Benchmark for La2CoTiO6 (P21/c)

Static dielectric constant. Calculations give 30.2 with r²SCAN+U and HSE06. Experiment gives 30 (complex perovskite, at microwave frequency).